Calculated properties

r²SCAN+D3(BJ) predicts that AsBi₂P₅S₁₂ (Pm) has an average distance between As and its 3 nearest neighbours of 2.454 angstrom and an average distance between P and its 3 nearest neighbours of 2.254 angstrom. r²SCAN predicts that ordered SrPdSb₀.₂₅As₀.₇₅ (Imm2) has an average distance between As and its 3 nearest neighbours of 2.481 angstrom.